[r2SCAN+rVV10] amorphous Al2O3 with 7.2 F per nm², Ga atom (bonded to 3 C, and to O of the surface) of intact adsorbed GaEt3, coverage 0.90 per nm² (remark: one small patch, and a learned potential made the glass; the surface is metastable, as it has a lower form; a bond of the surface opens): shortest Ga-C bond distance = 1.95 angstrom, maximum Ga–C bond length = 2.27 angstrom, length of the Ga-O bond to the substrate = 2.16 angstrom, vertical position with respect to the top non-H surface atom prior to adsorption = 0.1 angstrom